First-principles data

When the point defect V$_{\mathrm{In}}^{0}$ in Sc$_3$CoIn$_2$ (P4/mmm) (24-atom cell) is calculated with PBEsol+DMFT, the maximum long-time d-shell magnetic moment in the paramagnetic phase is 0.654 Bohr magnetons and the largest instantaneous d-shell moment m$_{inst}$ is 1.557 Bohr magnetons.

We ran PBEsol+DMFT on the (100) surface of Pr2CuO4 (I4/mmm) (5.9 Å film) and found that its maximum long-time d-shell magnetic moment in the paramagnetic phase is 0.171 Bohr magnetons, its largest instantaneous d-shell moment m$_{inst}$ is 0.849 Bohr magnetons and its quasiparticle mass enhancement factor m*/m$_b$ is 1.024.

We ran PBEsol+DMFT on Ru$_2$AgCu$_3$ (Pm) and found that its maximum long-time d-shell magnetic moment in the paramagnetic phase is 0.452 Bohr magnetons, its largest instantaneous d-shell moment m$_{inst}$ is 1.580 Bohr magnetons and its quasiparticle mass enhancement factor m*/m$_b$ is 1.372.

We ran PBEsol+DMFT on Zn_Ru in rhombohedral Ba₂LaRuO₆ (R-3) (1 out of 4) (remark: not the ground state) and found that its maximum long-time d-shell magnetic moment in the paramagnetic phase is 2.288 Bohr magnetons and its largest instantaneous d-shell moment m$_{inst}$ is 2.623 Bohr magnetons.

We ran PBEsol+DMFT on a RuTlTeO$_6$(11$\bar{2}$0) slab (P312) (10.5 Å film) and found that its maximum long-time d-shell magnetic moment in the paramagnetic phase is 0.665 Bohr magnetons, its largest instantaneous d-shell moment m$_{inst}$ is 1.679 Bohr magnetons and its quasiparticle mass enhancement factor m*/m$_b$ is 1.494.

When the point defect Mn$_{\mathrm{Fe}}^{0}$ in Mn$_2$FeSi (I4/mmm) (32-atom cell) is calculated with PBEsol+DMFT, the maximum long-time d-shell magnetic moment in the paramagnetic phase is 2.940 Bohr magnetons and the largest instantaneous d-shell moment m$_{inst}$ is 3.238 Bohr magnetons.

When a neutral Ga vacancy (4-fold site) in LaRuNiGa2 (P4/nmm) (30-atom cell) is calculated with PBEsol+DMFT, the maximum long-time d-shell magnetic moment in the paramagnetic phase is 0.115 Bohr magnetons and the largest instantaneous d-shell moment m$_{inst}$ is 1.484 Bohr magnetons.

We ran PBEsol+DMFT on CaLa$_3$Ti$_4$O$_{12}$ (Pm) and found that its maximum long-time d-shell magnetic moment in the paramagnetic phase is 0.321 Bohr magnetons and its largest instantaneous d-shell moment m$_{inst}$ is 1.307 Bohr magnetons.

We ran PBEsol+DMFT on the point defect Ru$_{\mathrm{Ir}}$ (site 1 of 2) in NbWIr$_3$Co$_3$ (Amm2) (1 in 12) and found that its maximum long-time d-shell magnetic moment in the paramagnetic phase is 0.324 Bohr magnetons and its largest instantaneous d-shell moment m$_{inst}$ is 1.716 Bohr magnetons.

We ran PBEsol+DMFT on a Ta$_2$V$_2$C$_3$(001) slab (C2/m) (5.0 Å film) and found that its maximum long-time d-shell magnetic moment in the paramagnetic phase is 0.264 Bohr magnetons, its largest instantaneous d-shell moment m$_{inst}$ is 1.810 Bohr magnetons and its quasiparticle mass enhancement factor m*/m$_b$ is 1.212.

When Cs$_2$KMoF$_6$ (Fm$\bar{3}$m) is calculated with PBEsol+DMFT, the maximum long-time d-shell magnetic moment in the paramagnetic phase is 2.858 Bohr magnetons and the largest instantaneous d-shell moment m$_{inst}$ is 2.952 Bohr magnetons.

We ran PBEsol+DMFT on LaNiO$_3$ (R$\bar{3}$c) and found that its maximum long-time d-shell magnetic moment in the paramagnetic phase is 0.532 Bohr magnetons and its largest instantaneous d-shell moment m$_{inst}$ is 1.341 Bohr magnetons.

We ran PBEsol+DMFT on the (110) surface of NbW3 (Fm-3m) (6.7 Å film) and found that its maximum long-time d-shell magnetic moment in the paramagnetic phase is 0.154 Bohr magnetons, its largest instantaneous d-shell moment m$_{inst}$ is 1.738 Bohr magnetons and its quasiparticle mass enhancement factor m*/m$_b$ is 1.033.

When the point defect O$_{\mathrm{i}}^{0}$ in MnGa$_4$Al (I4/mcm) (24-atom cell) is calculated with PBEsol+DMFT, the maximum long-time d-shell magnetic moment in the paramagnetic phase is 1.278 Bohr magnetons and the largest instantaneous d-shell moment m$_{inst}$ is 2.253 Bohr magnetons.

When Fe2Si (P-3m1) is calculated with PBEsol+DMFT, the maximum long-time d-shell magnetic moment in the paramagnetic phase is 2.300 Bohr magnetons and the largest instantaneous d-shell moment m$_{inst}$ is 2.572 Bohr magnetons.

When the point defect Mn$_{\mathrm{Cu}}$ in CuAu-ordered copper indium sulfide (P$\bar{4}$m2) (1 in 8) is calculated with PBEsol+DMFT, the maximum long-time d-shell magnetic moment in the paramagnetic phase is 4.761 Bohr magnetons and the largest instantaneous d-shell moment m$_{inst}$ is 4.788 Bohr magnetons.

We ran PBEsol+DMFT on the point defect Ti$_{\mathrm{Mn}}$ in Heusler MnCu$_2$In (1 in 8) and found that its maximum long-time d-shell magnetic moment in the paramagnetic phase is 3.584 Bohr magnetons and its largest instantaneous d-shell moment m$_{inst}$ is 3.705 Bohr magnetons.

We ran PBEsol+DMFT on Rh3Zn (I4/mmm) and found that its maximum long-time d-shell magnetic moment in the paramagnetic phase is 0.093 Bohr magnetons and its largest instantaneous d-shell moment m$_{inst}$ is 1.243 Bohr magnetons.

When the point defect V$_{\mathrm{Mn}}^{0}$ in Mn$_2$Zr$_2$CGe$_2$ (I4/mmm) (35-atom cell) is calculated with PBEsol+DMFT, the maximum long-time d-shell magnetic moment in the paramagnetic phase is 2.387 Bohr magnetons and the largest instantaneous d-shell moment m$_{inst}$ is 2.894 Bohr magnetons.

When the point defect Si$_{\mathrm{Al}}$ (site 1 of 2) in MgFeRh$_4$Al$_2$ (P4/mmm) (1 in 8) is calculated with PBEsol+DMFT, the maximum long-time d-shell magnetic moment in the paramagnetic phase is 2.982 Bohr magnetons and the largest instantaneous d-shell moment m$_{inst}$ is 3.114 Bohr magnetons.

We ran PBEsol+DMFT on Sr$_3$Zr$_2$RuO$_9$ (P4/mmm) and found that its maximum long-time d-shell magnetic moment in the paramagnetic phase is 1.501 Bohr magnetons and its largest instantaneous d-shell moment m$_{inst}$ is 1.964 Bohr magnetons.

When CuNi$_3$Sn$_2$Sb (Cm) is calculated with PBEsol+DMFT, the maximum long-time d-shell magnetic moment in the paramagnetic phase is 0.045 Bohr magnetons, the largest instantaneous d-shell moment m$_{inst}$ is 0.960 Bohr magnetons and the quasiparticle mass enhancement factor m*/m$_b$ is 1.177.

We ran PBEsol+DMFT on Zr3Cr8Al (P3m1) and found that its maximum long-time d-shell magnetic moment in the paramagnetic phase is 0.294 Bohr magnetons and its largest instantaneous d-shell moment m$_{inst}$ is 2.076 Bohr magnetons.

We ran PBEsol+DMFT on the point defect Rh$_{\mathrm{Co}}^{0}$ in Rh$_2$CoAl$_3$ (P4/mmm) (24-atom cell) and found that its maximum long-time d-shell magnetic moment in the paramagnetic phase is 0.260 Bohr magnetons and its largest instantaneous d-shell moment m$_{inst}$ is 1.352 Bohr magnetons.